Simulation summary

G0W0 from r2SCAN predicts that La7Ta3W4O30 (space group R3) (against: water) has a calculated band gap by G0W0 of 5.26 eV.
G0W0 from r2SCAN predicts that TlAlF4 (space group P4/mbm) has a calculated band gap by G0W0 of 7.31 eV.
G0W0 from r2SCAN gives CuPt-ordered Ga0.5Al0.5As a calculated band gap by G0W0 of 1.98 eV.
G0W0 from r2SCAN gives Na5TlF8 (space group I-4) a calculated band gap by G0W0 of 7.36 eV.